Formula; Space group; Case; Method; Remark; Result
La2ScAlO6; I4/m, tetragonal; (001) biaxial strain, ε = +0.8%; DFT-PBEsol; -; strain perpendicular to the (001) plane -0.497 %
Li2LuCl5; I4/m, tetragonal; at the lattice parameters of Li2BiCl5; DFT-PBE; -; calculated min. direct gap 4.970 eV
Sr2HfZrO6; I4/m, tetragonal; (110) biaxial strain, ε = -2%; DFT-PBE; -; "strain energy Es 13.33 meV atom⁻¹; average in-plane stress (tensile positive) -7.691 GPa"
Tl3Mg; P63/mmc, hexagonal; -; DFT-PBEsol; doubtful; density of states within about 0.2 eV of the Fermi energy 0.460 states/eV per atom